Calculated properties

At the r2SCAN level, diffusion of the Ta vacancy along the (10-12) twin boundary in WC-type TaN (remark: not checked against measurements; the defect probably lies lower away from the boundary) shows a segregation energy from the same defect in bulk TaN (negative if bound) of -0.66 eV.